First-principles data

compound & space group & system & method & remark & result \\
\hline
Nb & Im-3m & +1.5% biaxial strain in the (001) plane, other dimensions held & PET-OMAD-S (machine-learned potential) & - & energy relative to the unstrained cell 7.610 meV/atom; mean in-plane stress, positive in tension 4.508 GPa \\
Mg2SiO4 & Fd-3m & +3.6% shear strain between [001] and [110] & rigid-ion Morse (force field) & - & energy relative to the unstrained cell 4.201 meV/atom; shear stress 3.860 GPa \\
Bi2O2Se & I4/mmm & -0.8% biaxial strain in the (110) plane & RPBE & - & energy relative to the unstrained cell 1.079 meV/atom; mean in-plane stress, positive in tension -1.089 GPa \\
Ga₄ZnCdO₈ & No. 216 & +2% uniaxial strain parallel to [001] & GFN1-xTB (tight binding) & - & energy relative to the unstrained cell 0.766 meV/atom; uniaxial stress, positive in tension 1.059 GPa \\
wolframite-type NbScO₄ & No. 13 & +1% biaxial strain parallel to (001) & PET-OMAD-S (machine-learned potential) & - & energy relative to the unstrained cell 2.078 meV/atom; mean in-plane stress, positive in tension 2.818 GPa \\
C14 Laves phase Mn₂Th & No. 194 & shear strain of +1.5% between the [0001] and [11̄00] directions & MACE-MPA-0 (machine-learned potential) & - & energy relative to the unstrained cell 0.220 meV/atom; shear stress 0.270 GPa \\
ZnCdMg₂S₄ & No. 121 & -2.4% biaxial strain parallel to (001) & PET-MAD-S 1.6 (machine-learned potential) & - & energy relative to the unstrained cell 5.096 meV/atom; mean in-plane stress, positive in tension -1.554 GPa \\
MoZrP & No. 189 & -0.8% biaxial strain parallel to (0001) & PBE & doubtful: it includes the strain energy of another functional's geometry & energy relative to the unstrained cell 8.965 meV/atom \\
HgTe & F-43m & +1.5% shear strain between [110] and [001] & Stillinger-Weber (force field) & - & energy relative to the unstrained cell 0.415 meV/atom; shear stress 0.262 GPa \\
CoPd3Ni2 & Amm2 & +3% biaxial strain in the (001) plane, other dimensions held & EAM (force field) & - & energy relative to the unstrained cell 25.27 meV/atom; mean in-plane stress, positive in tension 9.701 GPa \\
zinc-blende BeSe & F-43m & +3% shear strain between [110] and [001] & PET-MAD-S 1.6 (machine-learned potential) & - & energy relative to the unstrained cell 3.565 meV/atom; shear stress 2.170 GPa \\
SnSi11 & P-4m2 & +1% biaxial strain in the (001) plane & GFN1-xTB (tight binding) & - & energy relative to the unstrained cell 1.696 meV/atom; mean in-plane stress, positive in tension 1.178 GPa \\
Hg₅SeTe₄ & No. 8 & +0.5% biaxial strain parallel to (001) & PET-OMat-S+D3(BJ) (machine-learned potential) & - & energy relative to the unstrained cell 0.262 meV/atom; mean in-plane stress, positive in tension 0.238 GPa \\
NiCo₅Ti₄ & No. 123 & -1% biaxial strain parallel to (110) & PET-OMat-S (machine-learned potential) & - & energy relative to the unstrained cell 2.311 meV/atom; mean in-plane stress, positive in tension -2.990 GPa \\
TaNbO5 & P2/m & -1.5% uniaxial strain along [010] & PBEsol & - & energy relative to the unstrained cell 1.960 meV/atom; uniaxial stress, positive in tension -1.905 GPa \\
Ga3Al2P4As & Cm & +3% uniaxial strain along [001] & GFN1-xTB (tight binding) & - & energy relative to the unstrained cell 6.992 meV/atom; uniaxial stress, positive in tension 3.342 GPa \\